First-principles data

formula; case; functional; remark; energy of the activated complex relative to the reactant in the gas phase [eV]; E_TS(covered) − E_TS(clean), both relative to the gas phase [eV]
the reaction MoCl4* → MoCl3* + Cl* on Mo(110) precovered with 7.1 NH per nm²; 1.12 nm² cell; optB88-vdW//rev-vdW-DF2; "the same calculation in rev-vdW-DF2 missed its lab check on clean surfaces' barriers; the layer has a lower arrangement that the search missed; the barrier may be far too high, as the path may not begin at the reactant's lowest pose; the layer rearranges into a higher form than its reference, and a lower one may exist; the search may have missed a lower arrangement of the layer"; -4.33; 1.15